{"formula": "(010)-oriented ZrRhAs surface", "sg": "Pnma", "case": "7.8 Å film", "xc": "r2SCAN", "WF [eV]": 4.2}
{"formula": "(001)-oriented Sc2TiMnSi2 surface", "sg": "P-4m2", "case": "14.1 Å film", "xc": "r2SCAN", "remark": "doubtful", "WF [eV]": 3.0}
{"formula": "Ti3Ru3Ni2Al2", "sg": "Amm2", "case": "(010) surface, 8.3 Å film", "xc": "r2SCAN", "WF [eV]": 4.6}
{"formula": "(11-20)-oriented SrAuBi surface", "sg": "P-6m2", "case": "11.9 Å film", "xc": "r2SCAN", "WF [eV]": 3.4}
{"formula": "Sr2TaO4", "sg": "I4/mmm", "case": "(100) surface, 4.0 Å film", "xc": "r2SCAN+D3(BJ)-ATM", "WF [eV]": 2.6}
{"formula": "(10-10)-oriented Hf2AlB6 surface", "sg": "P6/mmm", "case": "4.6 Å film", "xc": "HSE06", "WF [eV]": 4.3}
{"formula": "(101)-oriented MgHf2Ir3 surface", "sg": "P4/mmm", "case": "9.0 Å film", "xc": "PBEsol", "WF [eV]": 3.8}
{"formula": "BaNiSi", "sg": "P4/nmm", "case": "(101) surface, 11.1 Å film", "xc": "PBEsol", "WF [eV]": 3.2}